## CaNiSiO4·H2O (Cc)
r2SCAN+U results
net spin moment: 0.20 μB/atom

## Y3Fe (Pnma)
r²SCAN results
net spin moment: 0.00 μB/atom

## CrAsSe3 (Pnma)
r2SCAN+rVV10 results
net spin moment: 0.60 μB/atom

## LaPu2F11 (Ibam)
r2SCAN+U results
net spin moment: 0.00 μB/atom

## Cs2Ba2NpO6 (C2/m)
r²SCAN results
net spin moment: 0.09 μB/atom

## Ti3SBr4Cl3 (P3)
r2SCAN+U+rVV10 results
net spin moment: 0.27 μB/atom

## VGaAsO (P4/nmm)
r²SCAN results
net spin moment: 0.00 μB/atom

## HgNpSnI6 (P312)
r2SCAN+rVV10 results
net spin moment: 0.00 μB/atom

## CuUBr6 (C2)
r2SCAN+U+rVV10 results
net spin moment: 0.00 μB/atom

## ZrVFe (Amm2)
r²SCAN results
net spin moment: 0.00 μB/atom

## Rb2Cu(CO3)2 (Fdd2)
r2SCAN+U results
net spin moment: 0.00 μB/atom

## NiPd4Pt (P2/m)
r²SCAN results
net spin moment: 0.46 μB/atom

## CdFeCl4 (I-4)
r2SCAN+U+rVV10 results
net spin moment: 0.00 μB/atom

## V3NiIr2 (Cmmm)
r²SCAN results
net spin moment: 0.00 μB/atom

## Sr5Zn2In (I4/mcm)
r²SCAN results
net spin moment: 0.03 μB/atom

## MgMnSn (P4/nmm)
r²SCAN results
net spin moment: 0.00 μB/atom

## YVMnSi2 (I-4m2)
r²SCAN results
net spin moment: 0.16 μB/atom

## PdTiTeO6 (P-31c)
r²SCAN results
net spin moment: 0.00 μB/atom

## CoNb4Te4 (Pbam)
r2SCAN+rVV10 results
net spin moment: 0.00 μB/atom

## Ti5Ru (P4/mmm)
r²SCAN results
net spin moment: 0.00 μB/atom

## Sc2CoRh (P4/mmm)
r²SCAN results
net spin moment: 0.00 μB/atom

## MgNi9Sb2 (P4/mmm)
r²SCAN results
net spin moment: 0.08 μB/atom

## HfCoSn (F-43m)
r²SCAN results
net spin moment: 0.00 μB/atom

## CaCo3(P2O7)2 (P21/c)
r2SCAN+U results
net spin moment: 0.00 μB/atom